Simulation summary

Formula, Symmetry, Case, Method, Result
IrNiGeSi, "Pm, no. 6", -, MACE-MPA-0 (machine-learned potential), bulk modulus 170 GPa
GaSb, -, -, PET-OMAD-S (machine-learned potential), volume 29 Å³ per atom
MgZn3O4, "P3m1, no. 156", +2.4% equibiaxial strain in (11-20), r2SCAN, volume 12 Å³ per atom
ZrSe3, -, "freestanding sheet, isotropic in-plane strain of -0.8%", PET-MAD-S 1.6 (machine-learned potential), "energy relative to the unstrained cell 1.065 meV/atom; mean in-plane stress, positive in tension -0.829 N/m"